Simulation summary

thermal ALD of MoSi2 by sequential MoBr4 and then Si2H6 exposures on Mo/Si-terminated tetragonal-phase MoSi2(110), doses: 10 Pa for 2 s then 100 Pa for 10 s, with 5 s purges; a mean-field microkinetic model on rev-vdW-DF2 (worse than guessing on published processes) (remark: this model missed its lab check; growth from the precursor alone may be false; no growth of MoSi2; that may be false, as this functional puts deposition too far uphill); net Mo GPC at 100 °C 0.00 atoms/nm²; net Si GPC at 100 °C 0.00 atoms/nm²; net Mo GPC at 200 °C 0.00 atoms/nm²; net Si GPC at 200 °C 0.00 atoms/nm²; net Mo GPC at 300 °C 0.0053 atoms/nm²; net Si GPC at 300 °C 0.011 atoms/nm²
4H-silicon carbide in P6_3mc, No. 186, complex of antisite Si on the C sublattice and a vanadium atom occupying a Si lattice site, 4H polytype, charge -1, spin 1, on the quasi-cubic site of C and the quasi-cubic site of Si, about C3v symmetry, nucleus: Si with 3 Si at 2.17 to 2.18 Å and 1 V at 2.28 Å, part of the defect, 2.28 Å from the atom with the most spin; hybrid DFT (HSE06) (remark: the isotropic part lacks core polarization); isotropic hyperfine interaction with the ²⁹Si nucleus 39.0 MHz; ²⁹Si anisotropic HFCC A_aniso (A∥ = A_iso + 2A_aniso) -0.33 MHz
HfO2 on Al2O3 (both amorphous), O atom (bonded to 3 Al at 1.73 to 1.94 Å; 3.7 Å from the defect's centre; 3.7 Å into the amorphous Al2O3 from the interface) at interstitial H (charge -1; 4.7 Å into the amorphous Al2O3 from the interface) in a stack; PBEsol ΔSCF on HSE06 geometries (remark: atoms' shifts narrowly missed their lab check; one small model of the interface; not converged with the cell's size); change in the same atom's O 1s binding energy on introducing the defect -0.43 eV; ΔEB^initial(O 1s) vs. the same atom without the defect -0.39 eV
the reaction CH3OH* → CH2OH* + H* on Ir(111) precovered with 7.8 Cl per nm², 1.03 nm² cell; rev-vdW-DF2 (remark: this method missed its lab check on clean surfaces' barriers; the layer rearranges into a higher form than its reference, and a lower one may exist; the barrier may be too high, as the path starts above the reactants' lowest state; the search may have missed a lower arrangement of the layer); barrier height from the adsorbed reactant to the transition state 1.08 eV; transition-state energy relative to the separately adsorbed products 0.57 eV
baddeleyite (zirconia), complex of a Cl atom occupying an O lattice site and a Nb atom occupying a Zr lattice site, charge state +1, total spin 1/2, O site with CN = 3 (avg. O–Zr 2.09 Å), point group ≈ C1; DD-PBE0 on HSE06 geometries; summed spin population Σρ(Cl) 0.02 electrons; summed spin population Σρ(Nb) 0.73 electrons; summed spin population Σρ(O) 0.20 electrons; summed spin population Σρ(Zr) 0.05 electrons
an O vacancy with added N near the interface of amorphous Hf0.5Zr0.5O2 on amorphous SiO2, 1.2 Å into the amorphous Hf0.5Zr0.5O2 from interface 1; DFT (r2SCAN) (remark: one site in one model; a nearby site is lower; a lower state of another sort isn't counted; a lower structure may be missing; not checked against measurements); binding energy Eb referenced to an isolated N atom, positive for a bound state, for the Fermi level at the middle of the amorphous Hf0.5Zr0.5O2 band gap 4.86 eV
hexagonal gallium nitride, complex of a Ca atom occupying a Ga lattice site and a Cd atom occupying a Ga lattice site, spin state with total moment 1 μB for defect charge +1 and 0 μB for defect charge 0; DFT (r2SCAN) (remark: the spin is unsure; may be a broken-symmetry spin state; one charge would lose its carrier to a band; depends on the cell's size; such values missed their lab check); emission FWHM at 0 K for electron capture in charge state +1 0.27 eV
polar orthorhombic ZrO2 (space group 29) with cation-site Ga at 6.25% and compensating O vacancies on 1.56% of the O sublattice, (111)-oriented film at +2% epitaxial strain, biaxial, one Zr30Ga2O63 special quasirandom structure, uniform switching through the Pbcm phase, oxygen ions passing through the cation planes; DFT-PBEsol (remark: not checked against measurements); switching barrier Eb 151.8 meV per formula unit; reaction energy of polarization switching, E_final − E_initial, without dopant rearrangement 13.0 meV per formula unit; switched charge density along c divided by two (Ps) 78.6 μC cm⁻²